DFT results

NbAl3 (niobium trialuminide) in I4/mmm, Os at the Al position (Os_Al), most favorable crystallographically distinct site, rich conditions limited only by the pure elements or spontaneous vacancies, no other intermetallics or compounds included | DFT-r2SCAN (remark: not checked against measurements) | solution energy (Nb-rich, Os from bulk Os): 1.07 eV | solution energy (Al-rich, Os from bulk Os): 1.71 eV
TiB2 (titanium diboride) in P6/mmm, F interstitial (F_i), lowest-energy site, F coordinated by 1 B and 3 Ti, F from HF with H2 as by-product | RPBE on rescaled r2SCAN geometries (remark: not checked against measurements) | solution energy (without zero-point energy): 6.84 eV | solution energy (with zero-point energy from r2SCAN): 6.83 eV